Calculated properties

NaFeMnO4 (Imma), +1.5% uniaxial strain along [001] / LAK (remark: doubtful: the cell may not be fully relaxed) / energy relative to the unstrained cell: 0.732 meV/atom / uniaxial stress, positive in tension: 1.291 GPa
w-boron nitride, +1.5% uniaxial deformation along [0001] / LDA / energy relative to the unstrained cell: 4.215 meV/atom / uniaxial stress, positive in tension: 15.46 GPa
NaLiTa$_2$O$_6$ (R3), -1.5% uniaxial deformation along [1$\bar{1}$00] / MACE-MPA-0 (machine-learned potential) / energy relative to the unstrained cell: 1.510 meV/atom / uniaxial stress, positive in tension: -2.782 GPa
chromic anhydride (Ama2), biaxial ε$_∥$ = +1.6%, (010) plane / LDA / energy relative to the unstrained cell: 1.254 meV/atom / mean in-plane stress, positive in tension: 0.981 GPa
Ba$_2$TiVS$_6$ (P$\bar{3}$m1), +1.5% uniaxial deformation along [11$\bar{2}$0] / PET-OMAD-S (machine-learned potential) / energy relative to the unstrained cell: 1.007 meV/atom / uniaxial stress, positive in tension: 0.974 GPa
sodium bismuth disulfide (R$\bar{3}$m), +2% uniaxial deformation along [11$\bar{2}$0] / r2SCAN / energy relative to the unstrained cell: 2.287 meV/atom / uniaxial stress, positive in tension: 1.529 GPa
ZnCd$_2$Hg$_3$S$_3$Te$_3$ (Cm), biaxial ε$_∥$ = -1%, (001) plane / LDA / energy relative to the unstrained cell: 1.670 meV/atom / mean in-plane stress, positive in tension: -0.969 GPa
CoPd (R$\bar{3}$m), +0.75% uniaxial deformation along [0001] / MEAM (force field) / energy relative to the unstrained cell: 0.736 meV/atom / uniaxial stress, positive in tension: 2.401 GPa
Sc$_3$InN$_4$ (C2/m), biaxial ε$_∥$ = +1%, (001) plane / PBEsol / energy relative to the unstrained cell: 2.838 meV/atom / mean in-plane stress, positive in tension: 3.944 GPa
RuV$_3$O$_8$ (Cmmm), -1% uniaxial deformation along [001] / PET-OMat-S (machine-learned potential) (remark: doubtful: it relaxed to a cell whose proportions differ from the given one's by over 8%) / energy relative to the unstrained cell: 0.689 meV/atom / uniaxial stress, positive in tension: -2.169 GPa
OsSe2 (Pa-3), -3.6% biaxial strain in the (001) plane / MACE-MPA-0 (machine-learned potential) / energy relative to the unstrained cell: 69.31 meV/atom / mean in-plane stress, positive in tension: -18.19 GPa
2H-tungsten(IV) selenide, biaxial ε$_∥$ = -2%, (0001) plane / rev-vdW-DF2 / energy relative to the unstrained cell: 12.13 meV/atom / mean in-plane stress, positive in tension: -4.791 GPa
GeSbSe (Pnna), biaxial ε$_∥$ = -0.75%, (001) plane / PBE+D3(BJ) / energy relative to the unstrained cell: 0.695 meV/atom / mean in-plane stress, positive in tension: -0.501 GPa
CdZnSi2O6 (R3), -1.5% uniaxial strain along [1-100] / PET-OMAD-S (machine-learned potential) / energy relative to the unstrained cell: 1.936 meV/atom / uniaxial stress, positive in tension: -4.167 GPa
Sn$_5$Ge$_{11}$ (Pm), ε$_{biax}$ = +1.6% in the (001) plane, all other strains zero / r2SCAN / energy relative to the unstrained cell: 5.531 meV/atom / mean in-plane stress, positive in tension: 2.186 GPa
MgCd$_3$Se$_4$ (Amm2), +3% uniaxial deformation along [100] / MACE-MPA-0+D3(BJ) (machine-learned potential) / energy relative to the unstrained cell: 2.621 meV/atom / uniaxial stress, positive in tension: 0.972 GPa
SrAg$_2$Hg (Cmcm), +1.2% uniaxial deformation along [001] / CHGNet 0.3.0 (machine-learned potential) / energy relative to the unstrained cell: 0.229 meV/atom / uniaxial stress, positive in tension: 0.236 GPa
W$_5$S$_6$Se$_4$ (Cm), biaxial ε$_∥$ = -0.8%, (001) plane / PET-OMat-S+D3(BJ) (machine-learned potential) / energy relative to the unstrained cell: 0.929 meV/atom / mean in-plane stress, positive in tension: -1.048 GPa
Ag$_3$Cu$_3$Al$_2$ (R$\bar{3}$m), biaxial ε$_∥$ = -2.4%, (0001) plane / PBEsol / energy relative to the unstrained cell: 13.51 meV/atom / mean in-plane stress, positive in tension: -6.572 GPa
Al2B3N5 (Cm), -1.5% biaxial strain in the (001) plane / PBE / energy relative to the unstrained cell: 7.364 meV/atom / mean in-plane stress, positive in tension: -8.185 GPa
Ti$_2$ZrNbGe$_2$Si$_6$ (C222), ε$_{biax}$ = +1.6% in the (010) plane, all other strains zero / PET-OMat-S (machine-learned potential) / energy relative to the unstrained cell: 7.203 meV/atom / mean in-plane stress, positive in tension: 4.451 GPa
In$_3$GaAs$_4$ (Pmm2), biaxial ε$_∥$ = +2%, (001) plane / PBEsol / energy relative to the unstrained cell: 4.538 meV/atom / mean in-plane stress, positive in tension: 1.442 GPa
Ag$_3$AuCu$_2$Sn$_2$ (Pm), ε$_{biax}$ = +3% in the (010) plane, all other strains zero / PBEsol (remark: doubtful) / energy relative to the unstrained cell: 17.71 meV/atom
Hf$_2$ZrBC$_2$ (P3m1), +1% uniaxial deformation along [0001] / PET-OMAD-S (machine-learned potential) / energy relative to the unstrained cell: 1.144 meV/atom / uniaxial stress, positive in tension: 2.773 GPa